Calculations on cubic O2 Zn1 (space group Pa3̄) ((001) biaxial strain, ε = +1%) with HSE06 yield a volume of 9.8 Å³/atom.
Calculations on tetragonal Al1 Ga1 Na2 O4 (space group I4̄) with PET-MAD-S 1.6 (machine-learned potential) yield a volume of 12.5 Å³/atom.